Simulation summary

According to DFT (r2SCAN), Pd$_2$BiTe [P$\bar{6}$m2, hexagonal] has a calculated bandgap of 0.00 eV. At the HSEsol level, Ag$_2$TiO$_3$ [C2/c, monoclinic] shows a calculated bandgap of 2.66 eV. At the G0W0 with spin-orbit coupling level, Be$_2$TeSe [I$\bar{4}$2d, tetragonal] shows a calculated bandgap of 3.40 eV. According to r2SCAN+U, RaCuZnF$_7$ [P2$_1$/c, monoclinic] has a calculated bandgap of 1.51 eV. At the DD-r2SCANH with spin-orbit coupling level, Pb$_9$(ClO$_4$)$_2$F$_{16}$ [R$\bar{3}$, rhombohedral] shows a calculated bandgap of 7.44 eV. At the hybrid DFT (HSE06) level, Hf$_3$SiO$_8$ [P$\bar{4}$3m, cubic] shows a calculated bandgap of 6.03 eV. According to hybrid DFT (HSE06), CdZn$_2$S$_3$ [Cc, monoclinic] has a calculated bandgap of 2.87 eV. At the HSE06+D3 level, MgHgSn$_2$P$_4$ [I$\bar{4}$, tetragonal] shows a calculated bandgap of 1.55 eV.